First-principles data

Formula, Theory, Absolute wavenumber of the transition state's imaginary normal mode [cm^-1], Breaking N-H bond length in the transition state [Å], Breaking Si-C bond length in the transition state [Å], Length of the incipient C-H bond at the first-order saddle point [Å], Length of the incipient Si-N bond at the first-order saddle point [Å]
the gas-phase reaction SiMe3(NMe2) + NH3 → SiMe2(NH2)(NMe2) + CH4, PBE0-D3(BJ), 805, 1.121, 2.469, 1.618, 1.919